DFT results

* half-Heusler LuPtSb (F-43m): DFT (r2SCAN) density 11.93 g/cm³, energy above competing phases -215 meV/atom, cohesive energy 5.50 eV/atom
* Be2Si (Fm-3m): DFT (r2SCAN) density 2.08 g/cm³, cohesive energy 3.84 eV/atom, states at Fermi level 0.121 per eV per atom